We ran r2SCAN+SOC on Po3Ra(100) in P4/mbm (film thickness 12.3 Å) (remark: doubtful: it includes the strain energy of another functional's geometry) and found that its surface energy is 0.26 J/m².
When Ag2Al3Ni in P-6m2 is calculated with rSCAN, the density of states within about 0.4 eV of the Fermi level is 0.296 states/eV per atom.
When substitutional Ga on the Ta site (GaTa) in M-O4TaY in C2/c (1-in-4 replacement) is calculated with AM05, the net spin moment of the cell is 2 μB and the largest spin moment on one atom is 0.491 μB.
When KRb3Se4Th in P1 is calculated with HSE06 hybrid DFT, the volume is 39.9 Å³ per atom.
We ran r2SCAN meta-GGA on a neutral In-site vacancy (VIn) in ordered In0.25Ga0.75As0.25Sb0.75 in Cm (relative to the pure elements, supercell of 32 atoms) and found that its formation energy is 0.59 eV.
When CuNiPd(110) in I4mm (film thickness 3.7 Å) is calculated with r2SCAN meta-GGA, the work function is 4.85 eV.
When Ga2LaPdPt(100) in P4/nmm (film thickness 4.3 Å) is calculated with DFT (PBEsol), the work function is 3.23 eV.
We ran r2SCAN+rVV10 on Ta substituting for V in V2Cr3 in I4/mmm (1 in 10) and found that its density of states within about 0.4 eV of the Fermi level is 0.739 states/eV per atom.
When Ge3La2Mg6 in P-62m is calculated with DFT (PBEsol), the lowest optical phonon at the zone centre (negative if imaginary) is 80.79 cm⁻¹.
We ran HSE06 hybrid DFT on BaBiCu(11-20) in P-6m2 (film thickness 4.6 Å) and found that its calculated smallest direct gap is 0.949 eV.
When Y2CoGa2 in C2/m is calculated with PET-OMat-S (machine-learned potential), the volume is 20.5 Å³ per atom.
When the (110) surface of ScAg2Zn in P4mm (4.7 Å film) is calculated with HSE06 hybrid DFT, the density of states within about 0.2 eV of the Fermi level is 0.697 states/eV per atom.
We ran DFT-LDA on InMg2Pd in P4/mmm and found that its density of states within about 0.4 eV of the Fermi level is 0.322 states/eV per atom.
We ran r2SCAN meta-GGA on a neutral U-site vacancy (VU) in AsN2U2 in P-3m1 (supercell size: 30 atoms) and found that its density of states within about 0.4 eV of the Fermi level is 0.766 states/eV per atom, its spin polarisation near the Fermi level is 84.58 %, its net spin moment of the cell is 12 μB and its largest spin moment on one atom is 1.297 μB.
When substitutional La on the Ba site (LaBa) in Ba3Pt4Sn4 in I-42m (1-in-9 replacement) is calculated with HSE06 hybrid DFT, the density of states within about 0.4 eV of the Fermi level is 0.520 states/eV per atom.
When substitutional Ni on the Ag site (NiAg) in Ag3Pt in Pm-3m (1-in-24 replacement) is calculated with PET-OMat-S (machine-learned potential), the substitution energy is 0.62 eV.
We ran BLYP+D3 on substitutional Sb on the Sn site (SbSn) in Au3P7Sn in P21/m (1-in-4 replacement) (remark: doubtful: it includes the strain energy of another functional's geometry) and found that its substitution energy is 1.01 eV.
We ran r2SCAN meta-GGA on Co2NiPd2(110) in I4mm (film thickness 5.5 Å) and found that its surface energy is 1.95 J/m².
When substitutional Co on the Si site (CoSi) (site 4 of 5) in CSi in P3m1 (1-in-20 replacement) is calculated with r2SCAN meta-GGA, the net spin moment of the cell is 1 μB and the largest spin moment on one atom is 1.048 μB.
We ran HSE06 hybrid DFT on Pd substituting for Sn in A15 V3Sn in Pm-3n (1 in 8) and found that its density of states within about 0.4 eV of the Fermi level is 0.834 states/eV per atom.
We ran r2SCAN meta-GGA on O3Sr(100) in Aea2 (film thickness 11.7 Å) and found that its electron affinity is 1.45 eV.
When ordered Sr0.5Ca0.5Cu2O3 in Pmm2 is calculated with DFT (PBEsol) (remark: doubtful: the cell and its end members may not have kept one structure), the energy of mixing from SrCu2O3 and CaCu2O3 in the Pmmn structure is -0.859 meV/atom.
When N2OZr2(100) in I4/mmm (film thickness 8.0 Å) is calculated with HSE06 hybrid DFT, the mean distance to the nearest neighbour is 2.003 Å, the distance between the film's outermost nuclei is 5.969 Å and the shortest distance between two atoms is 1.956 Å.
We ran HISS on LaO2(010) in Amm2 (film thickness 3.7 Å) and found that its calculated smallest direct gap is 4.440 eV.